Computed values

Ag2Ni3(HPO4)(PO4)2 (Ima2) was studied in r2SCAN+U, where its spacing between the uppermost valence band and the next one of like spin equals 0.05 eV.
mullite-type NdMn2O5 was studied in r2SCAN+U, where its spacing between the uppermost valence band and the next one of like spin equals 0.00 eV.
Within r²SCAN, CuP3O9 (Cc) is found to have a spacing between the uppermost valence band and the next one of like spin of 0.05 eV and an energy offset to the valence-band maximum of the other spin channel of 0.08 eV.
Cs2NbBr5Cl (I4mm) was studied in r2SCAN+rVV10, where its spacing between the uppermost valence band and the next one of like spin equals 1.55 eV.
RbLi2PuI6 (R3) was studied in r2SCAN+rVV10, where its spacing between the uppermost valence band and the next one of like spin equals 0.11 eV and its energy offset to the valence-band maximum of the other spin channel equals 0.76 eV.
Within r2SCAN+U+rVV10, Fr2MnBr4 (P21/m) is found to have a spacing between the uppermost valence band and the next one of like spin of 0.01 eV.
SrPtRhO6 (P312) was studied in r²SCAN, where its spacing between the uppermost valence band and the next one of like spin equals 0.18 eV.
Within r2SCAN+U, SrLaVO4 (I4mm) is found to have a spacing between the uppermost valence band and the next one of like spin of 0.00 eV.
NaFe(PO4)F (C2/c) was studied in r2SCAN+U, where its spacing between the uppermost valence band and the next one of like spin equals 0.25 eV.
Within r²SCAN, NpTi2O6 (C2/m) is found to have a spacing between the uppermost valence band and the next one of like spin of 0.02 eV.
Within r²SCAN, Gd5O4(SeO3)2Cl3 (C2/m) is found to have a spacing between the uppermost valence band and the next one of like spin of 0.13 eV.
Ag3Mn(PO4)2 (P-1) was studied in r2SCAN+U, where its spacing between the uppermost valence band and the next one of like spin equals 0.03 eV.
Within r2SCAN+U, cubic perovskite KMnF3 (Pm-3m) is found to have a spacing between the uppermost valence band and the next one of like spin of 0.00 eV.
TlTi2F7 (Cmmm) was studied in r2SCAN+U, where its spacing between the uppermost valence band and the next one of like spin equals 0.00 eV.
Fe2V(PO4)3 (C2/c) was studied in r2SCAN+U, where its spacing between the uppermost valence band and the next one of like spin equals 0.16 eV.
Rb3Ce2BiTe6 (C2/m) was studied in r2SCAN+rVV10, where its spacing between the uppermost valence band and the next one of like spin equals 0.00 eV and its energy offset to the valence-band maximum of the other spin channel equals 0.96 eV.
PbCo2SbO6 (R3) was studied in r2SCAN+U, where its spacing between the uppermost valence band and the next one of like spin equals 0.00 eV.
Within r2SCAN+U, SrCeScO4 (Cmc21) is found to have a spacing between the uppermost valence band and the next one of like spin of 0.00 eV and an energy offset to the valence-band maximum of the other spin channel of 2.07 eV.
GaCrTi3Se8 (R3m) was studied in r²SCAN, where its spacing between the uppermost valence band and the next one of like spin equals 0.00 eV.
Rb2Pm2PaSe6 (C2/m) was studied in r2SCAN+rVV10, where its spacing between the uppermost valence band and the next one of like spin equals 1.79 eV and its energy offset to the valence-band maximum of the other spin channel equals 1.76 eV.
Within r2SCAN+U, ZnFeSiO4 (Cmcm) is found to have a spacing between the uppermost valence band and the next one of like spin of 1.18 eV.
Within r2SCAN+rVV10, Tl4Y3US8 (R-3m) is found to have a spacing between the uppermost valence band and the next one of like spin of 0.08 eV.
AgMnInTe3 (Cm) was studied in r2SCAN+rVV10, where its spacing between the uppermost valence band and the next one of like spin equals 0.17 eV.
Within r²SCAN, Gd2(C2O4)(HPO3)2·4H2O (P-1) is found to have a spacing between the uppermost valence band and the next one of like spin of 0.04 eV.
C12H8MnN8 (P21) was studied in r2SCAN+rVV10, where its spacing between the uppermost valence band and the next one of like spin equals 0.03 eV.
Within r2SCAN+U+rVV10, Na2Mn3Br8 (R-3m) is found to have a spacing between the uppermost valence band and the next one of like spin of 0.00 eV.
BaAgF6 (P-1) was studied in r²SCAN, where its spacing between the uppermost valence band and the next one of like spin equals 0.81 eV.
Within r²SCAN, CsPdRhF6 (Imma) is found to have a spacing between the uppermost valence band and the next one of like spin of 0.05 eV.
C18H30CoN8O10 (P-1) was studied in r2SCAN+rVV10, where its spacing between the uppermost valence band and the next one of like spin equals 0.04 eV and its energy offset to the valence-band maximum of the other spin channel equals 0.40 eV.
Within r2SCAN+rVV10, Tl6In3Br14 (P3) is found to have a spacing between the uppermost valence band and the next one of like spin of 1.76 eV.
NaCr2CmO8 (I-4m2) was studied in r²SCAN, where its spacing between the uppermost valence band and the next one of like spin equals 0.00 eV.
Within r2SCAN+rVV10, GdHIBr (P63mc) is found to have a spacing between the uppermost valence band and the next one of like spin of 0.02 eV.